Mo2STe3, Se substituting for Te (site 2 of 3) in a sheet, 1 in 18 by HSE06 hybrid DFT (remark: doubtful) → electron affinity (EA) 4.08 eV
monoclinic In<sub>5</sub>Ga<sub>2</sub>As<sub>3</sub>Sb<sub>4</sub> (Cm), neutral As vacancy (next to 4 In), 42-atom supercell, elemental reference states by MACE-MPA-0 (machine-learned potential) → formation energy 1.65 eV
monoclinic Fe<sub>5</sub>Co<sub>6</sub>Al (C2/m) by r2SCAN meta-GGA → volume 11.5 A^3/atom
Sc2CuGa2 (C2/m), neutral Cu-on-Sc antisite (10-fold site), 30-atom cell by MVS → electronic density of states near the Fermi level (within about 0.4 eV) 0.487 states/eV per atom
tetragonal CaPd<sub>2</sub>GeSi (P4/nmm), neutral Ge antisite on the Pd site (4-fold site), simulation box of 40 atoms by r2SCAN meta-GGA → electronic density of states near the Fermi level (within about 0.4 eV) 0.403 states/eV per atom
orthorhombic BaSrPbF<sub>6</sub> (Imm2) by TASK → reciprocal of the direction-averaged inverse hole effective mass 2.868 m0
Ca2MgCu4 (I4/mcm), (101) surface, 12.0 Å film by r2SCAN meta-GGA → average nearest-neighbor distance 2.552 angstrom, slab thickness between the outermost nuclei 11.43 angstrom, minimum distance between any two atoms 2.315 angstrom
trigonal TaNb<sub>2</sub>Fe<sub>8</sub>Al (P3m1), substitutional Co on the Fe site (site 2 of 4), 1 in every 24 substituted by PET-OMat-S (machine-learned potential) → energy of substitution -0.07 eV